monoclinic ZrO2, Se substitutional on O (Se(O)), charge +3, spin 1/2, on the O site with 3 Zr at a mean 2.09 Å, about C1 symmetry, nucleus: Zr with 6 O at 2.03 to 2.33 Å and 1 Se at 2.98 Å, 2.98 Å from the atom with the most spin; DD-PBE0 on HSE06 geometries (remark: this charge is never the stable one; the isotropic part is numerically unsure by about 3 MHz; the isotropic part lacks core polarization); isotropic ⁹¹Zr hyperfine coupling a -7.26 MHz